First-principles data

CoHf glass (atomic ratio Co:Hf = 86:14)
functional: DFT-r2SCAN
remark: a learned potential made the glass
harmonic lattice specific heat C_V at 500 K: 0.321 J g⁻¹ K⁻¹
harmonic lattice specific heat C_V at 600 K: 0.324 J g⁻¹ K⁻¹

FeWB glass (atomic ratio Fe:W:B = 70:6:24)
functional: DFT-r2SCAN
remark: a learned potential made the glass
harmonic lattice specific heat C_V at 100 K: 0.198 J g⁻¹ K⁻¹
harmonic lattice specific heat C_V at 150 K: 0.287 J g⁻¹ K⁻¹
harmonic lattice specific heat C_V at 200 K: 0.342 J g⁻¹ K⁻¹
harmonic lattice specific heat C_V at 250 K: 0.377 J g⁻¹ K⁻¹
harmonic lattice specific heat C_V at room temperature: 0.401 J g⁻¹ K⁻¹
harmonic lattice specific heat C_V at 400 K: 0.429 J g⁻¹ K⁻¹

amorphous Ta–Te–O (24.6 at.% Ta, 4.7 at.% Te and 70.8 at.% O)
functional: DFT-r2SCAN
remark: a learned potential made the glass
total dielectric constant (electronic + ionic): 20.532

amorphous In2ZnO4
functional: r2SCAN+rVV10
remark: a learned potential made the glass; this method failed its lab check; its conductivities tend to be low
k_AF (T = 300 K): 0.791 W m-1 K-1
300 K thermal diffusivity: 0.311 mm²/s

CoFeB glass (atomic ratio Co:Fe:B = 66:7:27)
functional: DFT-r2SCAN
remark: a learned potential made the glass
harmonic lattice specific heat C_V at 500 K: 0.509 J g⁻¹ K⁻¹
harmonic lattice specific heat C_V at 600 K: 0.520 J g⁻¹ K⁻¹

TaNbAl glass (atomic ratio Ta:Nb:Al = 59:23:18)
functional: DFT-r2SCAN
remark: a learned potential made the glass; some cells are partly ordered
density: 12.3 g/cm³

amorphous Si70Al30 oxynitride with 67% N
functional: r2SCAN+rVV10
remark: a learned potential made the glass; this method failed its lab check; its conductivities tend to be low
κ_AF at 600 K: 1.68 W m-1 K-1

amorphous GeAsSe (atomic ratio Ge:As:Se = 10:31:59)
functional: r2SCAN with HSE06's shift
remark: a learned potential made the glass
refractive index (1550 nm): 2.783

amorphous Si71Al29 oxynitride with 71% N
functional: r2SCAN+rVV10
remark: a learned potential made the glass; this method failed its lab check; its conductivities tend to be low
k_AF (T = 300 K): 1.34 W m-1 K-1
300 K thermal diffusivity: 0.629 mm²/s

amorphous Si47Y31Al22 oxide
functional: r2SCAN+rVV10
remark: a learned potential made the glass; this method failed its lab check; its conductivities tend to be low
κ_AF at 600 K: 0.971 W m-1 K-1

amorphous ZnSnO3, Sn vacancy
functional: DFT-HSE06
remark: this method missed its lab check; a learned potential made the glass; only 3 of 6 sites gave a value
standard deviation of the vertical -4 → -3 trap level above the valence band edge, taken over sites: 0.24 eV

amorphous HfSiO4, Ti substitutional on Si
functional: DFT-HSE06
remark: this method missed its lab check; a learned potential made the glass; often inside a band
standard deviation of the vertical 0 → -1 trap level above the valence band edge, taken over sites: 0.33 eV